Computed values

According to PET-OMAD-S (machine-learned potential), Sc6IrSb2 (space group P-62m, no. 189) has a stiffness matrix element C44 of 60.39 GPa, a ν (Hill average) of 0.289, a longitudinal wave velocity of the polycrystalline aggregate of 4.660 km/s, a shear sound speed (polycrystalline) of 2.538 km/s and a Debye temperature ΘD from the average sound velocity of 302.8 K.

According to PET-OMAD-S (machine-learned potential), InGa2Te4 (space group I-42m, no. 121) (remark: doubtful: it relaxed to a cell whose proportions differ from the given one's by over 8%) has a stiffness matrix element C44 of 11.09 GPa and a ν (Hill average) of 0.357.

At the DFT (PBEsol) level, K2Pb2Ge2O7 (space group P-3, no. 147) shows a stiffness matrix element C44 of 15.76 GPa, a ν (Hill average) of 0.282, a longitudinal wave velocity of the polycrystalline aggregate of 3.573 km/s, a shear sound speed (polycrystalline) of 1.970 km/s and a Debye temperature ΘD from the average sound velocity of 251.1 K.

According to SevenNet-0 (machine-learned potential), PtPdNi2 (space group R3m, no. 160) has a stiffness matrix element C44 of 51.40 GPa, a ν (Hill average) of 0.367, a longitudinal wave velocity of the polycrystalline aggregate of 4.710 km/s, a shear sound speed (polycrystalline) of 2.161 km/s and a Debye temperature ΘD from the average sound velocity of 305.0 K.